Formula & Space group & System & Method & Result \\
\hline
SnSiGe$_{2}$ & Pmm2 & uniaxial strain ∥ [100]: -0.8% & LDA & total energy per atom referenced to zero strain 0.475 meV atom⁻¹; axial stress under uniaxial loading (tensile positive) -0.790 GPa \\
purple plague (gold dialuminide) & Fm-3m & -1.5% biaxial strain parallel to (111), zero out-of-plane strain & PET-OMat-S (machine-learned potential) & total energy per atom referenced to zero strain 5.403 meV atom⁻¹; average in-plane stress (tensile positive) -3.799 GPa \\
indium aluminum nitride (InAl$_{2}$N$_{3}$) & I-4m2 & uniaxial strain ∥ [110]: +1.5% & r2SCAN & total energy per atom referenced to zero strain 1.344 meV atom⁻¹; axial stress under uniaxial loading (tensile positive) 2.537 GPa \\
Ag3PS4 & Pmn21 & -1% biaxial strain in the (100) plane & PET-MAD-S 1.6 (machine-learned potential) & total energy per atom referenced to zero strain 1.017 meV atom⁻¹; average in-plane stress (tensile positive) -0.774 GPa \\
TlHF$_{2}$ & R-3m & uniaxial strain ∥ [0001]: -1% & vdW-DF3-opt2 & total energy per atom referenced to zero strain 0.083 meV atom⁻¹; axial stress under uniaxial loading (tensile positive) -0.123 GPa \\
Mg$_{3}$NSb & Pm-3m & (001)-plane biaxial strain: +1.6% & r2SCAN & total energy per atom referenced to zero strain 4.464 meV atom⁻¹; average in-plane stress (tensile positive) 2.669 GPa \\
layered perovskite distrontium titanate & - & +1.5% shear, axes [100] and [001] & r2SCAN & total energy per atom referenced to zero strain 0.696 meV atom⁻¹; shearing stress (τ) 1.092 GPa \\
half-Heusler TiCoSb & F-43m & -2% uniaxial strain along [110] & PBEsol & total energy per atom referenced to zero strain 4.202 meV atom⁻¹; axial stress under uniaxial loading (tensile positive) -4.088 GPa \\
HfSeTe & P3m1 & (0001)-plane biaxial strain: +1% & r²SCAN+rVV10 & total energy per atom referenced to zero strain 1.821 meV atom⁻¹; average in-plane stress (tensile positive) 1.121 GPa \\
InAlPAs & R3m & (0001)-plane biaxial strain: +2% & PET-OMat-S (machine-learned potential) & total energy per atom referenced to zero strain 8.524 meV atom⁻¹; average in-plane stress (tensile positive) 2.632 GPa \\
sodium palladium carbide (Na$_{2}$PdC$_{2}$) & P-3m1 & uniaxial strain ∥ [0001]: -3.6% & PET-MAD-S 1.6+D3(BJ) (machine-learned potential) & total energy per atom referenced to zero strain 29.24 meV atom⁻¹; axial stress under uniaxial loading (tensile positive) -15.91 GPa \\
Sn$_{2}$TiS$_{2}$Se$_{4}$ & P-3m1 & (0001)-plane biaxial strain: +3% & rVV10 & total energy per atom referenced to zero strain 15.29 meV atom⁻¹; average in-plane stress (tensile positive) 3.154 GPa \\
Pt$_{2}$Cu$_{5}$Ni intermetallic & I4/mmm & (100)-plane biaxial strain: +1% & r²SCAN+SOC & total energy per atom referenced to zero strain 2.300 meV atom⁻¹; average in-plane stress (tensile positive) 3.042 GPa \\
Mg2LaZn2 & I4/mmm & -1% biaxial strain in the (110) plane & SevenNet-l3i5 (machine-learned potential) & total energy per atom referenced to zero strain 1.119 meV atom⁻¹; average in-plane stress (tensile positive) -0.789 GPa \\
TiSiC2 & P-4m2 & -1% uniaxial strain along [001] & MACE-MPA-0 (machine-learned potential) & total energy per atom referenced to zero strain 0.534 meV atom⁻¹; axial stress under uniaxial loading (tensile positive) -1.447 GPa \\
LuSb2O4Cl & P4/mmm & +0.8% biaxial strain in the (100) plane & r2SCAN & total energy per atom referenced to zero strain 0.778 meV atom⁻¹; average in-plane stress (tensile positive) 1.004 GPa \\